Computed values

We ran LAK on r2SCAN geometries on an O atom (bonded to 4 Zn; 2.60 Å from the defect) at an O vacancy holding one H (charge -1; as H on metal; the missing O was bonded to 1 Ga and 3 Zn; nearest metals Zn at 1.5 Å, Ga at 1.7 Å, Zn at 2.0 Å, Zn at 2.3 Å and Ga at 3.5 Å) in amorphous indium gallium zinc oxide with an atomic ratio of In:Ga:Zn = 1:3:6 (remark: such values missed their lab check; a learned potential made the glass; metals trap two of the electrons, and in HSE06 such forms are almost never as stable as charge +1) and found that its electric quadrupole coupling constant C_Q of the O-17 nucleus is -2.23 MHz.

We ran r2SCAN+rVV10//rev-vdW-DF2 on the reaction Si2H6* + Cl* → SiH3SiH2* + HCl* on Si-terminated MnP-type RhSi(011) (axes b < a < c) precovered with 8.8 Cl per nm² (1.58 nm² cell) (remark: the same calculation in rev-vdW-DF2 missed its lab check on clean surfaces' barriers; an adsorbed state may be short-lived; DFT didn't follow the whole path) and found that its activation energy of the reverse reaction from the separately adsorbed products is 1.14 eV.

We ran DD-r2SCAN on an Al–Y defect pair (Al_Ge–Y_Ge) in α-quartz GeO₂ (lowest-energy configuration for each charge state) (remark: the pair may not be bound; not checked against measurements) and found that its algebraically smallest eigenvalue of Pij, the elastic dipole tensor, in the -2 charge state with EF at the valence-band edge (positive if the crystal expands) is 1.6 eV, its median eigenvalue of Pij for q = -2 and EF = Ev (positive = lattice expansion) is 4.0 eV and its elastic dipole tensor, max. principal value (q = -2, EF at VBM, > 0 for expansion) is 7.2 eV.

We ran one-shot HSE06 on r2SCAN+rVV10 orbitals and geometries on a free-standing (112) slab of tetragonal (P42/nmc) HfO₂ with 8 cation layers (hkl in the 3.6 × 3.6 × 5.2 Å cell setting, 3 HF/36 Å² adsorbed on each face) (remark: not checked against measurements; the bare film is only metastable; it may have no barrier to the lower form; only metastable) and found that its mean HF uptake energy per molecule, relative to the adsorbate-free film (negative if downhill) is -2.016 eV.

We ran rev-vdW-DF2//r2SCAN+rVV10 on the reaction O-H* + WF6 → O-WF5* + HF (first ligand exchange) on α-quartz SiO2(0001) with 9.7 geminal silanols per nm² (1.44 nm² cell) (remark: r2SCAN+rVV10 missed its lab check on barriers; a lower path may exist) and found that its E(TS) − E(adsorbed reactants) is 0.93 eV, its TS energy relative to isolated reactants is 0.69 eV, its reverse barrier from an intermediate is 0.35 eV and its overall barrier height including desorption, max(Ej − Ei) over all states i and later states j is 0.93 eV.

We ran PBE0-D3(BJ)/SMD//B3LYP-D4 on the aqueous InF₂(H₂O)-OIn(OH)₂(H₂O) + HF₂⁻ reaction (In–O cleavage, In₂O₃ cluster model) (3 additional explicit water molecules, 1 M etchant, pathway in which the metal first binds the incoming group) (remark: this method missed its lab check; in ωB97M-V/SMD it lies below a neighboring minimum, so is no barrier from that side; includes the metal's uptake of water; the metal may hold too few waters; forms with a further bridge, which can be much lower, were left out) and found that its ΔG(separated reactants → TS3) at 25 °C with 2 H transfers in TS3 is -42.7 kJ mol⁻¹.

When a free-standing (001) slab of tetragonal (P42/nmc) Hf₀.₅Zr₀.₅O₂ with 6 cation layers (layered order with alternate Hf and Zr planes, 3.6 × 3.6 × 5.2 Å reference cell for indices, +1.5% biaxial lattice strain, no surface passivation) is calculated with one-shot HSE06 on r2SCAN+rVV10 orbitals and geometries (remark: not checked against measurements; it may have no barrier to the lower form; only metastable; the k-mesh can miss a band edge), the ionisation potential averaged over the two faces is 8.27 eV, the electron affinity χ (two-surface average) is 2.73 eV and the calculated bandgap (counting any surface states) is 5.55 eV.

When the surface reaction Ru(cyclo[CCHCHCHCHCH])(ads) → Ru(ads) + cyclo[CCHCHCHCHCH](ads) on RuAl(110) (Al/Ru termination) is calculated with rev-vdW-DF2 (remark: this method puts whole depositions too far uphill; an adsorbate's ring lies on the surface, and has nearly left its metal), the ΔE of reaction with adsorbates at infinite separation is 0.99 eV.

We ran r2SCAN meta-GGA on a C–F defect pair (C_Si–Fᵢ) in Si (net magnetization 0 μB (q = +1), 1 μB (q = 0)) (remark: one charge is never the lowest (negative U); from an extrapolated curve; such values missed their lab check) and found that its ΔE_rel at q = 0, initial geometry q = +1 is 0.07 eV and its Huang–Rhys factor in charge state 0, starting from the geometry of charge state +1 is 3.2.

When the etch step *Ga + *OH + HBr(g) → *Ga-Br + H2O(g) (HBr turning OH into H2O) on slab of GaN(0001) passivated with OH on ¾ of its uppermost Ga atoms and H₂O on the remaining ¼ (1.05 nm² surface cell) is calculated with ωB97M-V//r2SCAN+rVV10 (remark: not checked against measurements; a better way to the gas may need less; a higher saddle may lie on the way; other bonds change too; the polar slab has an unscreened field; the saddle covers only a later part of the step; the saddle may be that of another motion; the surface is metastable, as it has a lower form), the highest overall barrier between any state and a later state, with the desorption step counted is 0.19 eV.

When Be-doped rock-salt MgO (2 Be replacing Mg in 16 formula units) (one quasi-random atomic arrangement, (001) film strained -1% along both in-plane directions, symmetry P1, pseudo-cubic axes ordered a ≤ b) is calculated with r2SCAN+rVV10 (remark: this method missed its lab check; r2SCAN+rVV10 missed a lab check of how strain shifts anatase's soft mode), the ratio of the soft-mode dielectric strength to the ionic permittivity along b is 0.16.

We ran rev-vdW-DF2 on AlH₂(N(CH₃)₃) on Ni₂Al₃(101̄1) terminated by aluminum and found that its total net Bader charge summed over the adsorbate atoms is -0.71 e, its adsorption-induced work function change at a coverage of one adsorbate per 1.21 nm² is -1.18 eV and its largest harmonic frequency of the adsorbed species is 3046 cm^-1.